Simulation summary

[DD-PBE0 on HSE06 geometries] α-alumina [#167], complex of Mg incorporated on the Al sublattice and the Cu interstitial, charge -1, spin 1/2, about C3 symmetry, nucleus: O with 4 Al at 1.85 to 1.98 Å, 3.39 Å from the atom with the most spin, mean of 3 alike (remark: this charge is never the stable one): isotropic ¹⁷O hyperfine coupling a = -5.09 MHz, axial ¹⁷O hyperfine coupling b (A∥ = a + 2b) = -0.47 MHz, quadrupole coupling eQVzz/h of ¹⁷O = 2.62 MHz, net spin on the atom (in its Voronoi cell) = 0.004 electrons
[rev-vdW-DF2] SiH2CH3 on Si-terminated NiSi2(111) with a preadsorbed CH3 density of 5.2 × 10¹⁴ cm⁻², in-plane cell area 1.15 nm² (remark: this method missed its lab check on clean surfaces): formation energy (against CH4(g), SiH4(g) and H2(g)) = -0.22 eV, change in adsorption energy from the clean surface (positive if weaker) = 0.27 eV
[r²SCAN+rVV10] freestanding (101)-oriented Hf0.5Zr0.5O2 thin film 8 cation layers thick, cut from the ferroelectric orthorhombic Pca2_1 phase, polar along c, Hf and Zr ordered in alternate layers, after adsorption of 4 H2O on each face of the 37 Å² cell (remark: not checked against measurements; includes the effect of the field from its faces' net charge; it may have no barrier to the lower form; only metastable): energy above the lowest structure found for this film = 88 meV per cation
[binary-encounter-Bethe (BEB) theory on Hartree-Fock orbitals with an ωB97M-V threshold] gaseous Cu(acac)(PMe3), name: (acetylacetonato)(trimethylphosphine)copper (remark: not checked against measurements; its ionization threshold is unsure): peak total electron-impact ionization cross section = 28.2 Å², electron energy at the peak of the ionization cross section = 86 eV
[r²SCAN] amorphous In-Ga-O with In:Ga = 1:2, Ga atom (neighbours O at 1.81, 1.85 and 1.90 Å; H at 1.58 Å; nearest metal In at 2.95 Å; 1.58 Å from the defect) at an O vacancy holding one H (charge 0; as H on metal; the missing O was bonded to 1 In and 3 Ga; nearest metals Ga at 1.4 Å, Ga at 2.2 Å, In at 2.3 Å, Ga at 2.7 Å and Ga at 3.3 Å) (remark: not checked against measurements; a learned potential made the glass; it may ionize in a larger cell; this method's Ga and In couplings were 30 to 70% too small in two measured radicals; the isotropic part lacks core polarization; this form is never the stable one in HSE06): isotropic ⁶⁹Ga hyperfine coupling = 861 MHz, principal ⁶⁹Ga hyperfine value (smallest in size) = 834 MHz, principal ⁶⁹Ga hyperfine value (middle in size) = 834 MHz, principal ⁶⁹Ga hyperfine value (largest in size) = 916 MHz
[PBE0-D3(BJ) on r²SCAN+rVV10 geometries] GeS2 in the amorphous state, one H2O molecule, lowest-energy interstitial site of one cell, centre 2.49 Å from the nearest pristine host atom, shortest contact with the host O···Ge 1.94 Å (remark: not checked against measurements; a learned potential made the glass): solution energy (from the free gas, negative if bound) = -1.41 eV
[PBEsol on HSE06 geometries] bixbyite indium oxide [#206], complex of Sn incorporated on the In sublattice and Zn incorporated on the In sublattice, charge +1, spin 1/2, on the In site with 6 O at a mean 2.19 Å and the In site with 6 O at a mean 2.19 Å, about C1 symmetry, nucleus: Sn with 6 O at 2.06 to 2.14 Å, part of the defect, 5.67 Å from the atom with the most spin (remark: a lower, rearranged state exists): net spin on the atom (in its Voronoi cell) = 0.000 electrons
[one-shot HSE06 on r²SCAN+rVV10 orbitals and geometries] freestanding (101)-oriented HfO2 thin film 8 cation layers thick, cut from the ferroelectric orthorhombic Pca2_1 phase, polar c axis, coverage of 5 H2O per 36 Å² on each face (remark: this method missed its lab check; some molecules are loosely bound and turn easily; sensitive to the arrangement of H; the k-mesh can miss a band edge): ionisation energy (from the bulk band edge, polarization's positive face) = 5.24 eV
[DD-r²SCAN] β-Ga2O3 [C2/m], Al on Ga's site next to a vacancy of O, on the Ga site with 6 O neighbours at a mean 2.00 Å and the O site with 3 Ga neighbours at a mean 1.87 Å, net spin 1 μB at charge +1 and 0 μB at charge 0, in a metastable form at charge +1 (remark: one charge is never the lowest (negative U); the pair isn't bound at some charges; the host also self-traps holes; such values missed their lab check): emission width at 0 K (hole capture at charge 0) = 0.53 eV
[DD-RSH-CAM] Zn4SeS3 [P-43m], C on Se's site, an ordered alloy (remark: a charge may not be stable): transition level above valence band (+4/+3) = 0.29 eV, transition level below conduction band (+4/+3) = 3.42 eV
[HSE06 ΔSCF on r²SCAN+rVV10 geometries] α-quartz SiO2(0001) with 9.7 F per nm², C atom (bonded to 3 H and O) of intact adsorbed MeOH, at a coverage of 0.70/nm² (remark: its lab check passed, but had no case like this): core-level C 1s binding energy (from the vacuum level of the adsorbate-free surface, calibrated to one measured line) = 293.16 eV
[HSE06 on r²SCAN geometries] boron arsenide [#216], P_B at the As core of the 90° Shockley partial dislocation, Burgers vector 1/6⟨112⟩, line along ⟨110⟩, glide plane (111), core structure: glide set, with the double-period reconstruction, one defect per 13.5 Å of line (remark: the same calculation in r2SCAN missed its lab check in Si; the core shifts or is rebuilt, so it depends on the defects' spacing; includes the potential of a charged line, which depends on the cell; an electronic state is unsure): binding energy to the dislocation (positive if they attract, Fermi level 46% of the way up the gap, charge -2 at the core and +2 in the bulk) = 2.68 eV